Simulation summary

tetragonal ThPt2Ge2 (P4/nmm, no. 129)
functional: PET-OMat-S (machine-learned potential)
lowest Γ-point phonon frequency excluding acoustic modes (imaginary reported as negative): 19.35 cm⁻¹

tetragonal SrPbHf2O6 (I-42m, no. 121)
functional: SevenNet-l3i5 (machine-learned potential)
lowest Γ-point phonon frequency excluding acoustic modes (imaginary reported as negative): -78.16 cm⁻¹

rhombohedral GeSc2Te4 (R-3m, no. 166)
functional: rVV10
enthalpy of formation: -0.83 eV atom⁻¹

hexagonal TaReSe4 (P-6m2, no. 187), 1.5 GPa
functional: optB88-vdW
volume: 21.4 Å³/atom

RhCuAl3 (P-3m1)
functional: r²SCAN
volume: 15.2 Å³/atom

hexagonal CrFeNi2P2 (P-62m, no. 189)
functional: GGA-PBE
total magnetic moment per atom: 0.58 Bohr magnetons per atom

tetragonal TiWO5 (I4mm, no. 107), 20 GPa
functional: GGA-PBEsol
a-axis lattice constant: 5.115 Å
length of lattice vector c: 7.565 Å
density: 5.231 g cm⁻³
⟨d_NN⟩: 1.789 Å
mean distance between the titanium site and the 5 closest atoms: 1.821 Å

rhombohedral zinc tin trioxide (R32, no. 155)
functional: r²SCAN
a-axis lattice constant: 5.274 Å
length of lattice vector c: 14.24 Å
density: 6.742 g cm⁻³
⟨d_NN⟩: 2.031 Å